First-principles data

- TaAg2Al3 (P4mm): SCAN density of states within about 0.2 eV of the Fermi level 0.406 states/eV per atom